Simulation summary

| Formula | Space group | System | Theory | Change in total cell magnetization due to one vacancy [μB] |
|---|---|---|---|---|
| Ba3CoNb2O9 | P-3m1 | neutral O vacancy | r²SCAN+U | 2 |
| Bi2MgTe4 | R-3m | neutral Te vacancy | r2SCAN meta-GGA | 0.00 |
| ZnBeTe₂ | P4̄m2, no. 115 | neutral tellurium vacancy defect (Vac_Te) | r2SCAN meta-GGA | 0.00 |
| trirutile CoTa₂O₆ | - | neutral oxygen vacancy defect (Vac_O) | r²SCAN+U | 0.00 |
| β-MgMoO₄ | - | neutral molybdenum vacancy defect (Vac_Mo) | r2SCAN meta-GGA | 0.00 |
| thiospinel ZnCo₂S₄ | - | neutral zinc vacancy defect (Vac_Zn) | r2SCAN meta-GGA | 1.53 |
| Ba2Ta5O9 | P4/mmm | neutral O vacancy | r2SCAN meta-GGA | 0.99 |
| Mg₂CdZnO₄ | I4̄2m, no. 121 | neutral oxygen vacancy defect (Vac_O) | r2SCAN meta-GGA | 0.00 |
| K₂TiO₃ | Pnma, no. 62 | neutral oxygen vacancy defect (Vac_O) | r²SCAN+rVV10 | 0.00 |
| Ca₄SiN₄ | P2₁/c, no. 14 | neutral nitrogen vacancy defect (Vac_N) | r2SCAN meta-GGA | 1 |
| Sr₂Ag₆In | P3̄m1, no. 164 | neutral strontium vacancy defect (Vac_Sr) | r2SCAN meta-GGA | 0.00 |
| MgMo₃S₄ | P1̄, no. 2 | neutral molybdenum vacancy defect (Vac_Mo) | r²SCAN+rVV10 | 0.00 |